Al1 Ca1 Cu2 [R-3m] by DFT (PBEsol) → calculated energy gap 0.0 eV
Pb3Sc4O9 [R-3], on the lattice of Ba3Sc4O9 by hybrid DFT (HSE06) → calculated energy gap 3.3 eV
Al1 Bi1 O6 Sr2 [I4/m] by hybrid DFT (HSE06) → calculated energy gap 2.5 eV
Al3 P1 Sb2 [P3m1], 4.5 GPa by r²SCAN0 → calculated energy gap 1.9 eV
Lu5 O9 Y1 [P31m], at the lattice parameters of La5YO9 by r²SCAN0 → calculated energy gap 5.5 eV
ordered Mg0.5Zn0.5La2 [P4/mmm] by hybrid DFT (HSE06) → calculated energy gap 0.0 eV
Cu1 Hf1 Ir1 [Cmcm], -0.8% isotropic strain within the (010) plane by HSE12+SOC → calculated energy gap 0.0 eV
ordered Rb0.5Cs0.5ScS2 [P-6m2] by WC → calculated energy gap 1.6 eV
C2 Ta1 Zr1 [R-3m] by r²SCAN-L → calculated energy gap 0.0 eV
L12 ZrIr3 by hybrid DFT (HSE06) → calculated energy gap 0.0 eV
Li1 S1 Tl1 [P3m1], +3.38% shear, axes [0001] and [1-100] by hybrid DFT (HSE06) → calculated energy gap 1.9 eV
As2 In3 N1 [P3m1], -1.5% [0001] uniaxial strain by hybrid DFT (HSE06) → calculated energy gap 0.0 eV